[transition-state theory on HSE06-D3(BJ)//r²SCAN+rVV10] amorphous SiO2 with 4.1 OH/nm², reaction O-[C8H11O2Si]* + MoCl5 → O-MoCl4* + [C8H11O2Si]Cl at a full inhibitor layer of trimethoxy(phenyl)silane (bound by SiPh(OMe)3 + H* → SiC8H11O2* + CH4O; 2.1 per nm²), less one molecule per cell,, surface cell area 1.45 nm², p = 10 Pa (remark: not checked against measurements; one patch of a glass that a learned potential made; the reference layer relaxed to a lower form; the slab has a lower form; with estimated vibrations): log10 of the forward rate constant from the adsorbed state (s⁻¹) at 400 °C = -7.1